HSE06 gives an O vacancy with added H near the interface of monoclinic HfO2(001) on amorphous SiO2 (2.0 Å into the amorphous SiO2 from interface 1) (remark: one site in one model; includes a wider rearrangement of the stack; not checked against measurements) a binding energy (positive if bound) relative to interstitial H 3.2 Å into the amorphous SiO2 (Fermi level at mid-gap of monoclinic HfO2) of -0.40 eV.
optB88-vdW//rev-vdW-DF2 predicts that O2 adsorbed on Ir(211) precovered with 9.1 O per nm² (1.09 nm² cell) (remark: the same calculation in rev-vdW-DF2 missed its lab check on clean surfaces; the layer rearranges into a higher form than its reference, and a lower one may exist; it may split as it lands; the layer has a lower arrangement that the search missed; the search may have missed a lower arrangement of the layer) has a change in adsorption energy from the clean surface (positive if weaker) of 1.50 eV.
r²SCAN predicts that B interstitial transport along the (101) twin in MnP-structured NiSi (remark: not checked against measurements; a path might leave an antisite behind) has a migration barrier (along [010]) of 1.51 eV, a migration barrier (along [-101]) of 1.41 eV, a migration barrier in the easiest direction minus the bulk's of 0.46 eV and a migration barrier in the easiest direction minus the bulk's, plus the segregation energy of -1.68 eV.
HSE06 predicts that amorphous gallium zinc oxide (Ga:Zn = 2:1 in atomic ratio) with interstitial fluorine (at a site where it rests at charge -1 as a fluoride ion, with F bonded to Zn at 2.05 Å, Zn at 2.09 Å, Zn at 2.29 Å, Zn at 2.33 Å, Fermi level at the conduction band minimum, against ½F2) (remark: a learned potential made the glass; not checked against measurements; one site in one model; includes a lasting rearrangement of the glass) has a formation energy (charge -1) of -3.76 eV.
harmonic transition-state theory on RPBE//rev-vdW-DF2 gives the reaction AlH3(N(CH3)3)* → AlH2(N(CH3)3)* + H* on Al-terminated Al3Ti(110) precovered with 17.9 Ti per nm² (slab area 1.4 × 10⁻¹⁴ cm² per cell) (remark: the surface itself rearranges; the program warned about an electronic state; may be too fast, as any rise to the separated fragments isn't counted) a log10 of the reaction probability per collision from the gas (300 °C) of 0.0.
RPBE + transition-state theory with a kT/h prefactor predicts that an O vacancy near the interface of SiO2 on Si(001) (model 2) (1.4 Å into the Si from interface 1, total charge 0, reaction: Si-Si + HCl → Si-Cl + H-Si) (remark: one path at one site in one model; may include a change elsewhere in the stack; not checked against measurements) has a log10 of the zero-point-corrected forward rate per second (at 125 °C) of -4.8, a log10 of the zero-point-corrected forward rate per second (at 400 °C) of 2.6, a log10 of the zero-point-corrected reverse rate per second (at 125 °C) of -2.2 and a log10 of the zero-point-corrected reverse rate per second (at 400 °C) of 4.2.
PBE0-D3(BJ)/SMD//B3LYP-D4 predicts that Ti–O bond cleavage in the titanium silicate cluster model Ti(OSiH3)2(OH)–OSiH3 by aqueous H2O2 with the reagent's O–O bond left intact (3 additional explicit water molecules, 1 M etchant, pathway in which the metal first binds the incoming group) (remark: this method missed its lab check; in ωB97M-V/SMD it lies below a neighboring minimum, so is no barrier from that side; includes the metal's uptake of water; the metal may hold too few waters; forms with a further bridge, which can be much lower, were left out) has a Gibbs energy of the fourth transition state relative to the separated reactants (H transfer, 25 °C) of 8.8 kJ/mol.
optB88-vdW//rev-vdW-DF2 predicts that H transfer to the surface (W(CH3)6* → W(CH2)(CH3)5* + H*) on the Si-terminated (112) slab of tetragonal WSi2 with a preadsorbed I layer of 4.8 atoms nm⁻² (slab area 1.24 × 10⁻¹⁴ cm² per cell) (remark: the same calculation in rev-vdW-DF2 missed its lab check on clean surfaces' barriers; the surface itself rearranges; the layer rearranges into a higher form than its reference, and a lower one may exist; a lower path, on which other bonds change too, may exist; only an estimate, as no saddle converged; the clean surface's value is doubtful) has an energy of the transition state less that on the clean surface, both relative to the gas of 1.95 eV.
HSE06 predicts that an O vacancy with added H near the interface of HfO2/SiO2 on Si(001) (model 2) (0.0 Å into the silicon from its upper (001) interface with SiO2 (interface 1)) (remark: one site in one model) has a net spin moment (charge state -1) of 0.00 μB, a length of the H atom's shortest bond, to Si (charge state -1) of 1.532 Å and an intrinsic atomic orbital (IAO) charge of the H atom (charge state -1) of -0.18 e.
HSE06 predicts that a Ga atom (bonded to 1 F at 1.92 Å and 3 As at 2.43 to 2.57 Å; bonded to the added F; 1.4 Å into the In0.5Ga0.5As from the interface) at an As dangling bond (backed by two Ga and one In) with added F (charge -2; 1.7 Å into the In0.5Ga0.5As from the interface) in a stack of Al2O3-covered In0.5Ga0.5As(110) (remark: one small model of the interface; the alloy is an ordered stand-in; the passivant doesn't stay bonded at the defect; the defect has rebonded away from its first site) has an intrinsic-atomic-orbital (IAO) charge of Ga (ground state) of 0.39 e.
ωB97M-V//ωB97X-D3(BJ) predicts that gaseous LaCl(NiPr2) (name: chloro(diisopropylamido)lanthanum) (remark: not checked against measurements) has an adiabatic electron affinity of 0.79 eV.
transition-state theory on r²SCAN+rVV10 with PBEsol's prefactor gives a single Sb adatom at an A step (with a square microfacet) of Pd(111) (remark: this method missed its lab check on barriers; the slab's magnetism may be an artefact; the prefactor is assumed, and may be tenfold off; only a scale, as the barrier is under 3 kT) a rate per path of descending the step by exchange (250 °C) of 2.1e+11 s⁻¹ and a rate per path of descending the step by exchange (400 °C) of 3.5e+11 s⁻¹.
r²SCAN+rVV10 predicts that polar orthorhombic (Pca21) HfO2 with Al on 6.25% of the cation sites and Nb on 6.25% of the cation sites (clamped to the polar phase's (001) plane at -2% biaxial strain, in its own lowest orientation, one quasi-random Hf28Al2Nb2O64 cell) (remark: not checked against measurements) has an energy relative to the polar Pca21 film of -13.5 meV per formula unit.
HSE06 gives a vacancy on the Ge site near the interface of SiO2 and relaxed Si0.25Ge0.75 (001) (4.7 Å from interface 2 into the Si0.25Ge0.75, site bonded to 3 Ge plus 1 Si, EF at Si0.25Ge0.75 valence-band top, chemical potential from Ge) (remark: one site in one model; includes a wider rearrangement of the stack; not checked against measurements) a formation energy (charge 0) of 3.24 eV.
HSE06 gives germanium substituting for hafnium in HfZrO4 in Pc, No. 7 (μ_tot(q = -1) = 1 μB, μ_tot(q = -2) = 0 μB) (remark: one charge is never the lowest (negative U); such values missed their lab check) an emission width at 0 K (electron capture at charge -1) of 0.58 eV.
LAK on r²SCAN geometries predicts that an In atom (bonded to 6 O; 2.90 Å from the defect) at interstitial H (charge +1; as a hydroxyl; nearest metals In at 2.7 Å, Zn at 2.7 Å, In at 2.8 Å, In at 2.9 Å and In at 3.2 Å) in a-InZnO (In:Zn = 5:1) (remark: such values missed their lab check, which had only other elements; a learned potential made the glass; includes a lasting rearrangement of the glass) has a quadrupole coupling C_Q of ¹¹⁵In of -247 MHz.
r²SCAN+rVV10 gives the reaction GaCl3(g) + H* → GaCl2* + HCl(g) (exchange with a surface group; the two bonds swap partners) at a surface Ge atom on hydrogen-terminated Ge(111) surface (slab model with a 1.25 nm² lateral cell) (remark: not checked against measurements) an activation barrier (from the adsorbed state) of 1.17 eV, a transition-state energy (relative to the separated reactants) of 0.50 eV and a reverse barrier (from the adsorbed products) of 0.82 eV.
ωB97X-V predicts that an intermediate complex in the ligand exchange MoOF4 + Al(C2H5)3 → MoO(C2H5)F3 + Al(C2H5)2F in the gas phase (singlet spin state, old bonds retained alongside the new) has a Al-F distance (bond that the reaction forms) of 1.83 Å and a Al-F Mayer bond order (bond that the reaction forms) of 0.48.
ωB97X-D3(BJ) gives the SiF4 + BBr3 → SiBrF3 + BBr2F ligand-exchange transition state in the gas phase (on the singlet potential energy surface) a magnitude of the imaginary frequency of 106 cm-1 and a total Hirshfeld charge on the first reactant's atoms of -0.01 e.
r²SCAN predicts that an O atom (bonded to 1 Ga and 2 Zn; 3.19 Å from the defect) at an O vacancy holding two H (charge +2; as one H on metal and a hydroxyl; the missing O was bonded to 1 Ga and 3 Zn; nearest metals Ga at 1.7 Å, Zn at 2.3 Å, Zn at 2.8 Å, Zn at 3.0 Å and Zn at 3.4 Å) in amorphous Ga-Zn oxide (Ga:Zn = 1:2) (remark: not checked against measurements; a learned potential made the glass; without the cell's charged background, about 0.2 eV higher per unit of positive charge; with the core hole its sign may differ) has an initial-state O 1s binding-energy shift (relative to its element's mean in the defect-free film) of -0.49 eV and an initial-state O 1s binding-energy shift (relative to the same atom without the defect) of 0.13 eV.
harmonic transition-state theory on rev-vdW-DF2 predicts that the reaction CH3OH* → CH3* + OH* on Ru(0001) precovered with 9.8 CO per nm² (1.02 nm² cell) (remark: this method missed its lab check on clean surfaces' barriers; the barrier may be too high, as the path starts above the reactants' lowest state) has a log10 of the forward rate constant in s⁻¹ (200 °C) of -7.1, a log10 of the forward rate constant in s⁻¹ (300 °C) of -3.3, a log10 of the forward rate constant in s⁻¹ (400 °C) of -0.7, a log10 of the backward rate constant in s⁻¹ (300 °C, per site at unit coverages) of -7.2 and a log10 of the reaction probability per collision from the gas (300 °C, if the layer doesn't block it) of -12.0.
r²SCAN+rVV10 on r²SCAN geometries predicts that an Co atom inserted into amorphous LaAlO3 (averaged over the lowest-energy site in each cell) (remark: not checked against measurements; a learned potential made the glass) has a transition level above valence band (+3/+2) of 1.06 eV, a transition level above valence band (+2/+1) of 2.44 eV, a transition level above valence band (+1/0) of 3.11 eV and a transition level above valence band (0/-1) of 3.74 eV.
HSE06 ΔSCF on r²SCAN+rVV10 geometries gives a C atom (in C11H19O2; bonded to 4 C; one of 2 alike) of reacted 2,2,6,6-tetramethyl-3,5-heptanedione (enol) (split into C11H19O2 (on Zr) and H (on O)) on hydroxylated monoclinic ZrO2(-111) surface (4.5 bridging OH/nm²) (surface concentration Γ = 0.56 nm⁻²) (remark: its lab check passed, but had no case like this; other products may be lower) a core-level C 1s binding energy (from the vacuum level of the adsorbate-free surface, calibrated to one measured line) of 290.25 eV.
PBEsol predicts that a single Al adatom on Si(100)-(2×1), with one OH and one H on each dimer, and every OH on the same side of the row (remark: the same calculation in r2SCAN+rVV10 missed its lab check on metal adatoms; the adatom is only metastable, as it can react with the surface) has an adsorption energy from the free atom (negative if bound) of -2.206 eV.